Simulation summary

hydrogen interstitial (H_i) in amorphous In-Sn oxide with In:Sn = 5:1, site-averaged, E_F at the CBM, relative to ½H2 | r²SCAN (remark: a learned potential made the glass; not checked against measurements) | E^f (q = +1) -1.44 eV | q = -1 formation energy (hydride-only data for q = -1) 1.79 eV
clean (0001) surface of β-Si3N4, C atom (in C4H10AlO; bonded to 3 H and Al) of the adsorbed product of the step AlMe2(OiPr) → AlMe(OiPr)* + Me*, at a coverage of 0.67/nm² | r2SCAN+rVV10 (remark: the surface is metastable, as it has a lower form; the product may have lower forms) | C-H bond distance 1.09 Å | C-Al bond distance 1.94 Å | height h above the top non-H atom of the adsorbate-free slab 2.1 Å
corundum (aluminum oxide), hafnium replacing aluminum adjacent to a native oxygen interstitial, charge 0, spin 1/2, about C1 symmetry, nucleus: O with 3 Al at 1.84 to 1.98 Å and 1 O at 1.88 Å, with the most spin | DD-PBE0 on HSE06 geometries (remark: this charge is never the stable one) | isotropic ¹⁷O HFCC -66.8 MHz | anisotropic part b of the ¹⁷O hyperfine interaction (A∥ = a_iso + 2b) -94.8 MHz | oxygen-17 quadrupole coupling constant (QCC) -6.83 MHz | N↑ − N↓ in the atom's Voronoi cell 0.541 electrons
tetragonal Ti2CN (space group I41/amd), fluorine trapped by the titanium vacancy, F at Ti vacancy, 5 Ti and 1 C neighbours, host C displaced off lattice sites, vacancy formation included, F from HF releasing H2, elemental Ti reference | RPBE on rescaled r2SCAN geometries (remark: not checked against measurements) | energy of solution ΔE_sol (ZPE not included) 5.14 eV | impurity solution energy after r2SCAN zero-point correction 5.08 eV
initially clean Au(111) after adsorption of 6.9 F atoms per nm², 0.87 nm^2 surface supercell | r2SCAN+rVV10 (remark: a rebuilt layer, which a real surface needn't reach) | average Bader charge before modification on lifted surface Au bonded to 2 added F -0.04 e | average Bader charge after modification on lifted surface Au bonded to 2 added F 0.72 e | pre-modification mean bond distance of intact back bonds to Au for lifted surface Au coordinated by 2 added F 2.899 Å | avg. d(Au–Au) of intact backbonds after modification (lifted surface Au bound to 2 added F) 2.820 Å
H-Si(110) surface with each top Si atom singly terminated, etch step H2O2(g) → H2O (near the surface, with no covalent bond to it) + O (on the site's own Si and its neighbour H), with the surface's Si-H parted (the first reaction of H2O2 near the Si-Si back bond of (*Si)(*SiH)2SiH), supercell cross-section 1.25 nm² | r2SCAN+rVV10 | difference in outward supercell dipole between the transition state and the starting surface (TS minus surface) -0.09 e Å | Hirshfeld charge on the reacting Si atom at the transition state 0.00 e | outward dipole moment of the cell with the products adsorbed, relative to the unreacted surface 0.01 e Å
the second intermediate in the aqueous cleavage of the Si-N bond of SiF3-N(CH3)2 (a cluster model of SiCN) by HF with H3O⁺, 3 further explicit waters, etchant at 1 mol/L, its parts already together, associative path; at this point: adduct | B3LYP-D4/C-PCM | Si–N distance to the leaving group 1.939 Å | new-bond length d(Si–O) 1.880 Å | entering group–reaction centre–leaving group bond angle 176 °
amorphous Ga-Zn oxide (Ga:Zn = 5:1), O atom (of those within 4 Å) whose 1s level changes most at an O vacancy holding one H (charge -1; with two electrons trapped on metals) | LAK ΔSCF on r2SCAN geometries (remark: not checked against measurements; a learned potential made the glass; some sites include a lasting rearrangement of the glass) | O 1s binding energy shift scatter (1σ, 27 sites) 0.48 eV
α-quartz SiO2(0001) with 9.7 F per nm², etch step (*O)2SiF2 + H(g) → (*O)SiHF2 + *O• (H• breaking the Si-O back bond, from the Si side), 1.44 nm² cell | transition-state theory on rev-vdW-DF2//r2SCAN+rVV10 (remark: r2SCAN+rVV10 missed its lab check on barriers; a lower path may exist; semilocal DFT tends to lower or remove radicals' barriers) | log10 of the reaction rate per free site in s⁻¹ from the gas phase at 1 Torr and 25 °C -27.8 | log10 of the reaction rate per free site in s⁻¹ from the gas phase at 1 Torr and 250 °C -13.5 | log10 of the reaction rate per free site in s⁻¹ from the gas phase at 1 Torr and 600 °C -6.0
amorphous In-Ga-Zn-O (In:Ga:Zn = 2:1:2), H atom (neighbours Ga at 1.52 Å (which has 3 O), In at 2.15 Å (5 O); nearest O at 2.23 and 2.49 Å) at an O vacancy with one H 3.5 Å away (charge -1; as H on metal; the missing O was bonded to 1 In, 1 Ga and 1 Zn; the metals nearest to the vacant site are Zn at 1.7 Å, In at 1.9 Å, In at 2.4 Å, Zn at 3.3 Å and In at 3.4 Å) | r²SCAN (remark: such values missed their lab check, which had only other elements; a learned potential made the glass; it may ionize in a larger cell; metals trap two of the electrons, and in HSE06 such forms are almost never as stable as charge +1) | ²H NMR quadrupolar coupling parameter C_Q 0.101 MHz | quadrupole asymmetry parameter η 0.13
elementary step Si3H8* → SiH3SiHSiH3* + H* on Mo3Si(110) (Si termination) with PF3 pre-adsorbed at 3.7 per nm², cell cross-section 1.35 nm^2 | RPBE//rev-vdW-DF2 (remark: the barrier may be too high, as the path starts above the reactants' lowest state; the layer rearranges into a higher form than its reference, and a lower one may exist) | apparent activation barrier, referenced to the gas-phase reactant 1.45 eV | ΔE_TS relative to the clean surface (gas-phase reference for both) 1.87 eV
uncoated beta-Ga2O3(010), ordered monolayer of the thiol C4H10S (R-SH → RS* + H*, R = butyl, H* on a surface anion), coverage 2.91 molecules nm⁻², 2 per surface cell | r2SCAN+rVV10 on rev-vdW-DF2 geometries (remark: not checked against measurements; the uncoated surface has a lower, rebuilt form) | SAM formation energy per molecule vs the unfunctionalized surface and gas-phase precursor (negative if exothermic) -2.81 eV
TiSi (space group Pnma), Re migration by the vacancy mechanism, on Ti's site, paired with a vacancy of Ti, axes b < c < a | RPBE on r2SCAN geometries (remark: not checked against measurements) | solute–vacancy binding enthalpy at 0 K (positive when the pair is bound) 0.41 eV
F⁻-induced Si–Si bond scission in the silicon model cluster SiF3–SiH2F in water, 1 M etchant, 3 more waters treated explicitly, associative channel | ωB97M-V/SMD//B3LYP-D4 (remark: this method missed its lab check; rough, as its top isn't a saddle) | gas-phase electronic term ΔE‡_gas of the Gibbs energy of activation at 25 °C 76.3 kJ/mol | continuum solvation correction ΔΔG_solv to the free-energy barrier at 25 °C -2.1 kJ/mol | zero-point energy contribution to the Gibbs free energy of activation at 25 °C -3.2 kJ/mol | thermal enthalpy correction to ΔG‡ (excluding ZPE) at 25 °C -5.0 kJ/mol | entropy term (-TΔS) of the free energy barrier at 25 °C 10.7 kJ/mol
m-hafnia, osmium replacing hafnium, net charge -2 e | r²SCAN | avg. Bader charge (2 Hf sites, 3.3 Å from defect center) 2.63 e | net atomic charge from Bader analysis for one O atom 3.4 Å from the center of the defect -1.30 e | net atomic charge from Bader analysis for one Hf atom 3.4 Å from the center of the defect 2.64 e | avg. Bader charge (2 Hf sites, 3.6 Å from defect center) 2.64 e | net atomic charge from Bader analysis for one O atom 3.6 Å from the center of the defect -1.29 e | avg. Bader charge (2 Hf sites, 3.9 Å from defect center) 2.62 e
amorphous In-Ga mixed oxide with a molar In-to-Ga ratio of 1:2, O atom (bonded to 2 In and 1 Ga; 3.41 Å from the defect) at an O vacancy holding two H (charge +2; as one H on metal and a hydroxyl; the missing O was bonded to 2 Ga; nearest metals Ga at 1.8 Å, Ga at 2.0 Å, Ga at 2.7 Å, In at 3.3 Å and In at 3.5 Å) | LAK on r2SCAN geometries (remark: such values missed their lab check; a learned potential made the glass) | ¹⁷O C_Q 5.26 MHz
near-interfacial nitrogen vacancy in the Al2SiO5/GaN(0001) system, 4.1-Å depth in GaN relative to interface 1, (0001) (Ga-polar) GaN face adjoining Al2SiO5, bonded to 4 Ga atoms | HSE (remark: one site in one model; a metastable level; this method missed its lab check) | vertical charge transition level above the GaN VBM (charge +2 → +1) 1.34 eV | Franck-Condon shift in the final state of the +2 → +1 charge transition 0.96 eV | vertical charge transition level above the GaN VBM (charge +1 → +2) -0.43 eV | Franck-Condon shift in the final state of the +1 → +2 charge transition 0.81 eV | configuration-coordinate difference ΔQ between the +2 and +1 charge states 3.7 amu^½ Å
(01-12) CrF3 at the fivefold site, reaction Cr* + 3 F* + Hhfac(g) → Cr vacancy + CrF2(hfac)(g) + HF(g) at a top Cr atom (originally bonded to 5 F), 1.27 nm^2 surface supercell | HSE06-D3(BJ)//r2SCAN+rVV10 (remark: r2SCAN+rVV10 missed its lab check on which materials etch; includes a rearrangement of the surface) | net reaction energy per atom removed 5.35 eV
gaseous AlC12H25N2 in the saturated vapor over solid Al2(C8H15N2)2(Et)4 (C8H15N2 has SMILES CCC(C)N=C1CCC[N-]1), P21/c phase, molecular solid, 2 formula units in each primitive cell | PBE0-D4//rev-vdW-DF2 (remark: the same calculation in rev-vdW-DF2 missed its lab check on differences between like compounds; melting and decomposition are ignored; this method overstates metal-organics' vapor pressures, on average over tenfold) | mole fraction in the saturated vapor at a total pressure of 1 Torr 0.99
the reaction Al(CH3CH(CH2)CH3)3* → Al(CH3CH(CH2)CH3)2* + CH3CH(CH2)CH3* on Al-terminated RuAl(100) precovered with 1.9 Me-amd per nm², 1.61 nm² cell, Me-amd: N,N'-dimethylacetamidinate | optB88-vdW//rev-vdW-DF2 (remark: the same calculation in rev-vdW-DF2 missed its lab check on clean surfaces' barriers; the barrier may be far too high, as the path may not begin at the reactant's lowest pose; the saddle has no imaginary mode on a rigid slab; any barrier to entering the layer is left out) | apparent activation barrier, referenced to the gas-phase reactant -1.08 eV
splitting of surface-bound SiCl4 into adsorbed SiCl3 and one chlorine adatom on the silicon-terminated (10-12) face of TaSi2 precovered with 17.7 tantalum atoms per square nanometer, cell cross-section 1.53 nm^2 | optB88-vdW//rev-vdW-DF2 (remark: the same calculation in rev-vdW-DF2 missed its lab check on clean surfaces' barriers; the layer has a lower arrangement that the search missed; the surface itself rearranges; the path may rise further; only an estimate, as no saddle converged; further bonds break past the saddle) | apparent activation barrier, referenced to the gas-phase reactant -0.83 eV
wurtzite gallium nitride (space group P63mc), fluorine replacing nitrogen adjacent to lithium replacing gallium, charge +1, spin 1/2, about Cs symmetry, nucleus: N with 3 Ga at 1.94 to 1.95 Å and 1 Li at 2.37 Å, with the most spin | PBEsol on HSE06 geometries | a_iso(¹⁴N) 14.8 MHz | axial part b of the ¹⁴N hyperfine interaction (A∥ = a_iso + 2b) 22.3 MHz | C_Q(¹⁴N) 1.81 MHz | N↑ − N↓ in the atom's Voronoi cell 0.486 electrons
an adatom of Cs on free-standing monolayer 2H-MoS2 | r2SCAN+rVV10 (remark: a shallow level, mostly set by the cell's size; depends on the cell's size; such values missed their lab check) | (1+/0) level relative to the valence band maximum 1.41 eV | (1+/0) level's depth below the conduction band minimum 0.36 eV | vacuum-referenced (+1/0) charge transition level -4.75 eV
clean monoclinic ZrO2(001) surface, etch step HF(g) → F (on 1 Zr) + H (on 1 O), with the surface's Zr-O formed, and Zr-O parted (HF splitting its H-F bond, starting over Zr and O), supercell cross-section 1.07 nm² | r2SCAN+rVV10 (remark: the surface is metastable, as it has a lower form) | vibrational zero-point correction to the product energy with respect to the infinitely separated reactants 0.11 eV